{"compound": "Ag6Cd2HgSn3S6Se6", "space_group": "P1", "method": "PET-OMAD-S (machine-learned potential)", "bulk modulus [GPa]": 51}